## Ga2NP in P3m1
optB88-vdW results
calculated bandgap energy: 0.00 eV

## NaZn2Ga2 in #139, (100) slab, film 5.9 angstroms in thickness
DFT-PBEsol results
calculated bandgap energy: 0.00 eV